Calculated properties

| Crystal | System | Theory | Remark | Result |
|---|---|---|---|---|
| amorphous HfO₂ with 6.7 OH per 100 Å² of surface | reaction O-[C3H9Si]* + GaMe3 → O-GaMe2* + [C3H9Si]Me (GaMe3 = trimethylgallium) at a full inhibitor layer of (dimethylamino)trimethylsilane (bound by SiMe3(NMe2) + H* → SiC3H9* + C2H7N; 2.5 per nm²), 10 Pa gas pressure, 1.19 nm² cell | transition-state theory on rev-vdW-DF2//r²SCAN+rVV10 | not checked against measurements; one patch of a glass that a learned potential made; with estimated vibrations | base-10 logarithm of the unimolecular rate constant from the adsorbed state in s⁻¹ at 250 °C -9.3 |
| amorphous SiO2 with 4.1 OH per nm² | reaction O-H* + RuCpEt(CO)2 → O-Ru(C5H5)(CO)2* + C2H6 (RuCpEt(CO)2 = dicarbonyl(cyclopentadienyl)(ethyl)ruthenium) at a full inhibitor layer of acetic acid (bound by AcOH + OH* → C2H3O2* + H2O; 3.4 per nm²), 1.45 nm² cell, gas at 10 Pa | transition-state theory on rev-vdW-DF2//r²SCAN+rVV10 | not checked against measurements; a higher saddle may lie on the way; a spectator ligand has slipped on or left its metal; an unconfirmed saddle; one patch of a glass that a learned potential made; the slab has a lower form; with estimated vibrations | base-10 logarithm of the unimolecular rate constant from the adsorbed state in s⁻¹ at 250 °C -18.1 |
| bare Cu(111) | reaction [C6H6N]* + RuCpEt(CO)2 → Et* + [C6H6N]Ru(C5H5)(CO)2 (RuCpEt(CO)2 = dicarbonyl(cyclopentadienyl)(ethyl)ruthenium) at a full inhibitor layer of aniline (bound by aniline → C6H6N* + ½ H2; 5.4 per nm²), less one molecule per cell,, 1.48 nm² cell, gas at 10 Pa | transition-state theory on optB88-vdW//r²SCAN+rVV10 | not checked against measurements; a lower path may exist; a surface atom is drawn up, over an unknown barrier; from a constrained structure, not a true saddle; with estimated vibrations | base-10 logarithm of the unimolecular rate constant from the adsorbed state in s⁻¹ at 250 °C -24.2 |
| W(110), with half a layer of O in threefold hollows (2×1) | reaction Ru(tmm)(CO)3 → Ru(CO)3* + tmm* (Ru(tmm)(CO)3 = tricarbonyl(trimethylenemethane)ruthenium), 1.13 nm² cell, gas at 10 Pa | transition-state theory on rev-vdW-DF2//r²SCAN+rVV10 | this method missed its lab check on sticking probabilities; a bond of the adsorbed molecule is much longer than in the gas; a lower, reacted state exists; a structure isn't fully relaxed; the saddle covers only part of the step; the saddle may be that of another motion; with estimated vibrations | base-10 logarithm of the unimolecular rate constant from the adsorbed state in s⁻¹ at 250 °C 3.1 |
| bare TiSi₂(001) in the C54 phase | reaction HfCp(OMe)3 → Hf(OMe)3* + C5H5* (HfCp(OMe)3 = (cyclopentadienyl)trimethoxohafnium), 10 Pa gas pressure, 1.57 nm² cell | transition-state theory on rev-vdW-DF2//r²SCAN+rVV10 | this method missed its lab check on sticking probabilities; a higher saddle may lie on the way; the saddle may be that of another motion; the slab has a lower form; with estimated vibrations | base-10 logarithm of the unimolecular rate constant from the adsorbed state in s⁻¹ at 250 °C 9.4 |
| bare Ru(0001) | reaction Ru(tmm)(CO)3 → Ru(tmm)(CO)3* (between the inhibitors; Ru(tmm)(CO)3 = tricarbonyl(trimethylenemethane)ruthenium) at a full inhibitor layer of (tert-butyl)(dimethylamino)dimethylsilane (bound by SiMe2(tBu)(NMe2) → SiC8H20N* + ½ H2; 1.9 per nm²), 1.57 nm² cell, gas at 10 Pa | transition-state theory on rev-vdW-DF2//r²SCAN+rVV10 | not checked against measurements; from a constrained structure, not a true saddle; the inhibitors move aside, over an unknown barrier; the top may be a constrained point on the way into the layer; with estimated vibrations | base-10 logarithm of the unimolecular rate constant from the adsorbed state in s⁻¹ at 250 °C -4.1 |
| clean TiN(100) surface | reaction Ru(cymene)(chd) → Ru(chd)* + cymene* (Ru(cymene)(chd) = (1,3-cyclohexadiene)(p-cymene)ruthenium) at a full inhibitor layer of bis(dimethylamino)dimethylsilane (bound by SiMe2(NMe2)2 → SiC4H12N* + C2H6N*; 1.1 per nm²), less one molecule per cell,, 10 Pa gas pressure, 1.78 nm² cell | transition-state theory on rev-vdW-DF2//r²SCAN+rVV10 | not checked against measurements; from a constrained structure, not a true saddle; with estimated vibrations | base-10 logarithm of the unimolecular rate constant from the adsorbed state in s⁻¹ at 250 °C -10.3 |
| bare NiAl(110) | reaction Hf(NMe2)4 → C8H23HfN4* + H* (by C-H scission; Hf(NMe2)4 = tetrakis(dimethylamido)hafnium) at a full inhibitor layer of butanethiol (bound by BuSH → C4H9S* + ½ H2; 6.5 per nm²), 0.92 nm² cell, gas at 10 Pa | transition-state theory on rev-vdW-DF2//r²SCAN+rVV10 | not checked against measurements; a surface atom is drawn up, over an unknown barrier; crowded by its periodic images; from a constrained structure, not a true saddle; the inhibitors move aside, over an unknown barrier; with estimated vibrations | base-10 logarithm of the unimolecular rate constant from the adsorbed state in s⁻¹ at 250 °C -56.7 |
| amorphous MoO3 with 4.1 OH per nm² (a model of molybdenum's native oxide) | reaction Ru(tmm)(CO)3 → Ru(tmm)(CO)2* + CO (Ru(tmm)(CO)3 = tricarbonyl(trimethylenemethane)ruthenium) at a full inhibitor layer of ethanol (bound by EtOH + OH* → C2H5O* + H2O; 3.4 per nm²), less one molecule per cell,, 1.46 nm² cell, gas at 10 Pa | transition-state theory on optB88-vdW//r²SCAN+rVV10 | not checked against measurements; from a constrained structure, not a true saddle; one patch of a glass that a learned potential made; with estimated vibrations | base-10 logarithm of the unimolecular rate constant from the adsorbed state in s⁻¹ at 250 °C -0.2 |
| dimerized (100) face of Si₀.₅Ge₀.₅ (2×1 reconstruction, every dimer atom singly H-terminated) | reaction Si-H* + B2H6 → Si-B2H5* + H2, 10 Pa gas pressure, 1.22 nm² cell | transition-state theory on HSE06-D3(BJ)//r²SCAN+rVV10 | r2SCAN+rVV10 missed its lab check on sticking probabilities; an approximate top, which may be no true saddle; one random arrangement of the alloy; with estimated vibrations | base-10 logarithm of the unimolecular rate constant from the adsorbed state in s⁻¹ at 250 °C -2.9 |
| amorphous WO3 with 4.1 OH per nm² (a model of tungsten's native oxide), carrying the product of O-H* + Mo(NtBu)2(NMe2)2 → O-Mo(NtBu)2(NMe2)* + HNMe2 | reaction Mo(NtBu)2(NMe2)* + H2 → MoH(NtBu)(NHtBu)(NMe2)*, 10 Pa gas pressure, 1.46 nm² cell | transition-state theory on rev-vdW-DF2//r²SCAN+rVV10 | not checked against measurements; one patch of a glass that a learned potential made; the precursor's own reaction is doubtful; with estimated vibrations | base-10 logarithm of the unimolecular rate constant from the adsorbed state in s⁻¹ at 250 °C -4.3 |
| non-crystalline Si₃N₄ with 4.3 surface NH₂ and 4.3 surface NH per square nanometer | reaction N-[C6H12BO2]* + Hf(NMe2)4 → N-Hf(NMe2)3* + [C6H12BO2]NMe2 (Hf(NMe2)4 = tetrakis(dimethylamido)hafnium) at a full inhibitor layer of pinacolborane (bound by HBpin + H* → BC6H12O2* + H2; 1.7 per nm²), less one molecule per cell,, 10 Pa gas pressure, 1.16 nm² cell | transition-state theory on HSE06-D3(BJ)//r²SCAN+rVV10 | not checked against measurements; crowded by its periodic images; its edge-sharing tetrahedra may be unusually reactive; one patch of a glass that a learned potential made; the slab has a lower form; with estimated vibrations | base-10 logarithm of the unimolecular rate constant from the adsorbed state in s⁻¹ at 250 °C -11.8 |
| amorphous Al₂O₃ with an OH density of 7.2 nm⁻², functionalized through Ru(chd)(CO)₃ → Ru(chd)(CO)₂* + CO, chd = cyclohexadiene | reaction Ru(chd)(CO)2* + H2 → RuH(CO)2(chd·H)* (and then RuC8H10O2 leaves to the gas), 10 Pa gas pressure, 1.11 nm² cell | transition-state theory on ωB97M-V//r²SCAN+rVV10 | not checked against measurements; one patch of a glass that a learned potential made; the saddle covers only part of the step; the saddle may be that of another motion; the slab has a lower form; with estimated vibrations | base-10 logarithm of the unimolecular rate constant from the adsorbed state in s⁻¹ at 250 °C 4.3 |
| wurtzite-phase ZnO(0001) hydroxylated to a coverage of 5.6 bridge-bonded OH per nm² | reaction O-[C3H9Si]* + Ru(EtCp)2 → O-Ru(EtCp)* + [C3H9Si]EtCp (Ru(EtCp)2 = bis(ethylcyclopentadienyl)ruthenium) at a full inhibitor layer of (dimethylamino)trimethylsilane (bound by SiMe3(NMe2) + H* → SiC3H9* + C2H7N; 2.8 per nm²), 10 Pa gas pressure, 1.44 nm² cell | transition-state theory on HSE06-D3(BJ)//r²SCAN+rVV10 | not checked against measurements; from a constrained structure, not a true saddle; the polar slab has an unscreened field; with estimated vibrations | base-10 logarithm of the unimolecular rate constant from the adsorbed state in s⁻¹ at 250 °C -47.4 |
| clean molybdenum (110) surface | reaction [C4H9S]* + MoO2Cl2 → Cl* + [C4H9S]MoO2Cl* at a full inhibitor layer of butanethiol (bound by BuSH → C4H9S* + ½ H2; 5.9 per nm²), less one molecule per cell,, 10 Pa gas pressure, 1.54 nm² cell | transition-state theory on optB88-vdW//r²SCAN+rVV10 | not checked against measurements; from a constrained structure, not a true saddle; the adsorbed precursor is ionized, so this holds only at about one per cell; the top may be a constrained point on the way into the layer; the top of the way in, as none of the reaction's own was located; with estimated vibrations | base-10 logarithm of the unimolecular rate constant from the adsorbed state in s⁻¹ at 400 °C 6.5 |
| OH-covered wurtzite CoO(0001) (5.7 bridging OH/nm²) as a model for the native oxide on Co | reaction Ru(tmm)(CO)3 → Ru(tmm)(CO)2* + CO (Ru(tmm)(CO)3 = tricarbonyl(trimethylenemethane)ruthenium) at a full inhibitor layer of aniline (bound by aniline + OH* → C6H6N* + H2O; 3.6 per nm²), 10 Pa gas pressure, 1.40 nm² cell | transition-state theory on HSE06-D3(BJ)//r²SCAN+rVV10 | not checked against measurements; from a constrained structure, not a true saddle; with estimated vibrations | base-10 logarithm of the unimolecular rate constant from the adsorbed state in s⁻¹ at 250 °C -11.8 |
| Si(100)-(2×1):H with one H per dimer atom | reaction NiCp2 → NiC10H10* (in which the surface's Si-Si bond parts; NiCp2 = bis(cyclopentadienyl)nickel), 10 Pa gas pressure, 1.18 nm² cell | transition-state theory on HSE06-D3(BJ)//r²SCAN+rVV10 | r2SCAN+rVV10 missed its lab check on sticking probabilities; a spin crossing wasn't calculated; its electronic state is in doubt; with estimated vibrations | base-10 logarithm of the unimolecular rate constant from the adsorbed state in s⁻¹ at 250 °C -8.3 |